TiNi3Si8 [C2/m]; PBEsol; density of states within about 0.4 eV of the Fermi energy 0.396 states/eV per atom
RhNiCu4 [P4/mmm]; PBEsol; V/N 12 A^3/atom
BaMg₆Ag₂ [P4/mmm, tetragonal]; LDA; density of states within about 0.4 eV of the Fermi energy 0.498 states/eV per atom
ordered Cd₀.₅Zn₀.₅Te [P-4m2, tetragonal]; r2SCANh; theoretical widest gap in the density of states around EF 1.903 eV; theoretical occupied-unoccupied gap 1.903 eV
Sb4Te3 [R-3m], Al substituting for Sb (6-fold site), 1 in 16; mBEEF; ΔE_sub -0.5 eV
Ag₂SnSe₃ [Fdd2, orthorhombic], (010) slab, 6.4 Å thick film; MACE-MPA-0 (machine-learned potential); γ_surf 0.3 J/m²
ordered Ba₀.₅Sr₀.₂₅Ca₀.₂₅ [F-43m, cubic], neutral barium antisite on the strontium site (BaSr), 32-atom host supercell, chemical potentials taken from the elemental phases; MACE-MPA-0 (machine-learned potential); formation enthalpy 0.0 eV
Ti₂VCN₂ [I4mm, tetragonal], phosphorus-for-carbon substitution (P_C), sublattice concentration 1/5; r2SCAN+rVV10; density of states within about 0.4 eV of the Fermi energy 0.495 states/eV per atom
Li₄CuNCl₂ [Immm, orthorhombic], (100) slab, 9.0 Å thick film; MS0; work function φ 3.1 eV
wurtzite aluminum nitride, antimony-for-aluminum substitution (SbAl), sublattice concentration 1/36; vdW-DF-cx (remark: doubtful: it includes the strain energy of another functional's geometry); ΔE_sub 7.0 eV
TaNb₂W₅ [I4/mmm, tetragonal], neutral vacancy on the tungsten sublattice (VW) (next to 4 Nb, 2 Ta and 2 W), 32-atom host supercell; MS0; density of states within about 0.4 eV of the Fermi energy 0.616 states/eV per atom
Ca₂SnBi₄ [I4/mmm, tetragonal], neutral vacancy on the calcium sublattice (VCa), 28-atom host supercell; SOGGA; density of states within about 0.4 eV of the Fermi energy 0.509 states/eV per atom